BaN2 in C2/c, no. 15 by DFT-PBEsol -> formation energy -0.67 eV per atom [measured: formation enthalpy -41 kcal/mol, or -0.593 eV/atom (298 K)]